Calculated properties

Within r2SCAN+rVV10 and r2SCAN, GaGeAsS [P3m1, #156] is found to have a highest electromechanical coupling k² in the thickness-shear mode of 0.6 %, a thin-film piezo coefficient e31f (max.) of 0.23 C/m² and a largest energy harvesting figure of merit e_31,f²/ε of 0.58 GPa.
Ba4SbAsO [I4mm, #107] was studied in r2SCAN+rVV10 and r2SCAN, where its highest electromechanical coupling k² in the thickness-shear mode equals 0.6 %, its thin-film piezo coefficient e31f (max.) equals 0.20 C/m² and its largest energy harvesting figure of merit e_31,f²/ε equals 0.28 GPa.
β-GaO(OH) [Pmn21, #31] was studied in DFT (r2SCAN), where its highest electromechanical coupling k² in the thickness-shear mode equals 7.5 %, its thin-film piezo coefficient e31f (max.) equals 1.09 C/m² and its largest energy harvesting figure of merit e_31,f²/ε equals 13.0 GPa.
Sr8V6O19 [C2, #5] was studied in r2SCAN+U and HSE06, where its highest electromechanical coupling k² in the thickness-shear mode equals 0.2 %, its thin-film piezo coefficient e31f (max.) equals 0.10 C/m² and its largest energy harvesting figure of merit e_31,f²/ε equals 0.04 GPa.
BaSeS2 [P-421m] was studied in r2SCAN+rVV10 and r2SCAN, where its highest electromechanical coupling k² in the thickness-shear mode equals 1.2 %, its thin-film piezo coefficient e31f (max.) equals 0.30 C/m² and its largest energy harvesting figure of merit e_31,f²/ε equals 0.85 GPa.
hexagonal YGaO3 [P63cm, #185] was studied in DFT (r2SCAN), where its highest electromechanical coupling k² in the thickness-shear mode equals 0.0 %, its thin-film piezo coefficient e31f (max.) equals 0.06 C/m² and its largest energy harvesting figure of merit e_31,f²/ε equals 0 GPa.
Sr2YNi2AlO7 [Ima2, #46] was studied in r2SCAN+U and HSE06, where its highest electromechanical coupling k² in the thickness-shear mode equals 0.9 %, its thin-film piezo coefficient e31f (max.) equals 0.50 C/m² and its largest energy harvesting figure of merit e_31,f²/ε equals 1.7 GPa.